Calculated properties

[r2SCAN+rVV10] manganese iron bromide MnFeBr4 (space group R-3m), S_Br (next to 3 Mn), on 1 of 16 sublattice sites (remark: doubtful: the cells may be in different spin or electronic states, so their differences needn't come from the stated change): density of states within about 0.4 eV of the Fermi level = 0.401 states/eV per atom, spin polarisation near the Fermi level = -27.23 %
[HISS] Mg-Ga compound MgGa2 (space group P63/mmc), (0001) facet, 3.4 Å thin film: density of states within about 0.2 eV of the Fermi level = 1.123 states/eV per atom
[HSE06] CoAs2O6 (space group P-31m), (11-20) surface, 7.2 Å film (remark: not the ground state): calculated band gap = 3.44 eV
[SG4] Cu3Au-type Pt3Sn, Pb_Sn, on 1 of 8 sublattice sites (remark: doubtful: it includes the strain energy of another functional's geometry): substitution energy = 1.42 eV